crystal, system, method, remark, result
the aqueous equilibrium [Mn(H2O)6]²⁺ + I⁻ ⇌ [MnI(H2O)5]⁺ + H2O, -, PBE0-D3(BJ)/SMD//B3LYP-D4 with 12 explicit outer waters, the same calculation in ωB97M-V/SMD missed its lab check; the method's mean absolute error on like measurements is 3.3 log units, log10 of the complex formation constant at 25 °C -1.6
solution-phase equilibrium C₂H₈N₂ + [Cd(C₂H₈N₂)(H₂O)₄]²⁺ ⇌ [Cd(C₂H₈N₂)₂(H₂O)₂]²⁺ + 2 H₂O (solvent: water), "ligand, in any protonation state: ethylenediamine", LC-ωPBE-D3(BJ)/SMD//B3LYP-D4 with no outer waters, the same calculation in ωB97M-V/SMD missed its lab check; the method's mean absolute error on like measurements is 10.4 log units, log10 of the complex formation constant at 25 °C 11.6
the aqueous equilibrium [Ru(H2O)6]²⁺ + I⁻ ⇌ [RuI(H2O)5]⁺ + H2O, -, r²SCAN-D4/SMD//B3LYP-D4 with 12 explicit outer waters, the same calculation in ωB97M-V/SMD missed its lab check; the method's mean absolute error on like measurements is 2.9 log units; a structure keeps a stray imaginary mode, log10 of the complex formation constant at 25 °C 1.5
the aqueous equilibrium [Hg(NH2OH)(H2O)5]²⁺ + NH2OH ⇌ [Hg(NH2OH)2(H2O)2]²⁺ + 3 H2O, "ligand, in any protonation state: hydroxylamine", PBE0-D3(BJ)/SMD//B3LYP-D4 with 12 explicit outer waters, the same calculation in ωB97M-V/SMD missed its lab check; the method's mean absolute error on like measurements is 3.3 log units, log10 of the complex formation constant at 25 °C 6.9
aqueous equilibrium [Hg(C2O4)(H2O)3] + C2O4²⁻ ⇌ [Hg(C2O4)2(H2O)2]²⁻ + H2O, "ligand, in any protonation state: oxalate", LC-ωPBE-D3(BJ)/SMD//B3LYP-D4 with no outer waters, the same calculation in ωB97M-V/SMD missed its lab check; the method's mean absolute error on like measurements is 10.4 log units, log10 of the complex formation constant at 25 °C 8.4
the aqueous equilibrium [Al(H2O)6]³⁺ + C9H6NO⁻ ⇌ [Al(C9H6NO)(H2O)4]²⁺ + 2 H2O, "ligand, in any protonation state: 8-hydroxyquinolinate", PBE0-D3(BJ)/SMD//B3LYP-D4 with no outer waters, the same calculation in ωB97M-V/SMD missed its lab check; the method's mean absolute error on like measurements is 10.0 log units, log10 of the complex formation constant at 25 °C 24.6
aqueous complex-formation reaction Ga(C₂H₄NO₂)₂(H₂O)₂⁺ + C₂H₄NO₂⁻ = Ga(C₂H₄NO₂)₃⁰ + 2 H₂O, "ligand, in any protonation state: glycinate", ωB97M-V/SMD//B3LYP-D4 with no outer waters, this method missed its lab check; the method's mean absolute error on like measurements is 9.3 log units, log10 of the complex formation constant at 25 °C 17.0; standard Gibbs energy of reaction (ΔrG°) at 25 °C -97.0 kJ/mol
conversion of [CeF₂(H₂O)₇]²⁺ to [CeF₃(H₂O)₅]⁺ in water by uptake of one F⁻ ion and loss of 2 H₂O, -, PBE0-D3(BJ)/SMD//B3LYP-D4 with no outer waters, the same calculation in ωB97M-V/SMD missed its lab check; the method's mean absolute error on like measurements is 10.0 log units, log10 of the complex formation constant at 25 °C 26.2
the aqueous equilibrium [V(H2O)6]³⁺ + H3SiO4⁻ ⇌ [V(H3SiO4)(H2O)5]²⁺ + H2O, "ligand, in any protonation state: silicate", r²SCAN-D4/SMD//B3LYP-D4 with no outer waters, the same calculation in ωB97M-V/SMD missed its lab check; the method's mean absolute error on like measurements is 10.1 log units, log10 of the complex formation constant at 25 °C 22.6
aqueous-phase ligand substitution [Co(H₂O)₆]²⁺ + C₆H₁₂NO₄⁻ → [Co(C₆H₁₂NO₄)(H₂O)₂]⁺ + 4 H₂O, "ligand, in any protonation state: bicinate", PBE0-D3(BJ)/SMD//B3LYP-D4 with no outer waters, the same calculation in ωB97M-V/SMD missed its lab check; the method's mean absolute error on like measurements is 10.0 log units, log10 of the complex formation constant at 25 °C 17.3
ligand exchange [VO(H₂O)₅]²⁺ + C₆H₄O₂²⁻ ⇄ [VO(C₆H₄O₂)(H₂O)₃]⁰ + 2 H₂O in aqueous medium, "ligand, in any protonation state: catecholate", ωB97M-V/C-PCM//B3LYP-D4 with no outer waters, the same calculation in ωB97M-V/SMD missed its lab check, log10 of the complex formation constant at 25 °C 53.4
complexation equilibrium [Pt(C₃H₂O₄)(H₂O)₂](aq) + C₃H₂O₄²⁻(aq) ⇌ [Pt(C₃H₂O₄)₂]²⁻(aq) + 2 H₂O, "ligand, in any protonation state: malonate", ωB97M-V/C-PCM//B3LYP-D4 with no outer waters, the same calculation in ωB97M-V/SMD missed its lab check; a structure keeps a stray imaginary mode, log10 of the complex formation constant at 25 °C 24.3